formula  symmetry  method  result
V4O7F5  P1  r2SCAN+U  hole effective mass at 3° from the b axis 26 m₀; hole mass mh at 4 degrees from [10−1] 45 m₀
RuIrSi2  Cm  DFT-r2SCAN  C46 12.7 GPa
KBrCl2  P2_1/c  r2SCAN+rVV10  average Bader charge of K 0.87 e; average Bader charge of Br 0.10 e; average Bader charge of Cl -0.49 e
Cr2Pt9Zn  P4/mmm  DFT-r2SCAN  Cr 3d contribution to N(EF) in states per eV per Cr atom 1.11; Pt 5d contribution to N(EF) in states per eV per Pt atom 0.93; Zn 3d contribution to N(EF) in states per eV per Zn atom 0.008
Y2CoGa4Ge2  I4/mmm  DFT-r2SCAN  zz component of the Ga electric-field-gradient tensor in its principal axis system 12.3 ×10²¹ V/m²; asymmetry parameter of the electric field gradient at Ga 0.76; magnitude of e²qQ/h at the Ga site 50.8 MHz; highest nuclear quadrupole resonance frequency of gallium 27.8 MHz; zz component of the Ge electric-field-gradient tensor in its principal axis system 4.08 ×10²¹ V/m²; asymmetry parameter of the electric field gradient at Ge 0.00
CsBC3ClF9  P2_13  DFT-r2SCAN  NN C–F separation 1.36 Å; NN B–C separation 1.63 Å; NN B–Cl separation 1.88 Å; NN Cs–F separation 3.19 Å
SrNiSn  C2/m  DFT-r2SCAN  ε2^inter(0.5 eV) 40; ε2^inter(0.75 eV) 35; ε2^inter(1 eV) 25; ε2^inter(1.25 eV) 18; ε2^inter(1.5 eV) 16; ε2^inter(2 eV) 12
TiCuZn11  C2/m  DFT-r2SCAN  net spin moment 0.00 Bohr magnetons per atom
AuSnGeTe3  P21/m  r2SCAN+rVV10  ρλ along the worst axis 57.5 ×10⁻¹⁶ Ω m²
SrMnGe2S6  C2/c  r2SCAN+rVV10  calculated band gap 2.15 eV
NaPrTiO4  P4/nmm  r2SCAN shifted to the HSE06 gap  ordinary refractive index at 589 nm 2.02; refractive index along the c axis at 589 nm 2.08
K2SrHfTe4  P2/m  r2SCAN+rVV10  average volume of potassium atoms by Bader partitioning 22.8 Å³; average volume of strontium atoms by Bader partitioning 19.8 Å³; average volume of hafnium atoms by Bader partitioning 15.8 Å³; average volume of tellurium atoms by Bader partitioning 50.2 Å³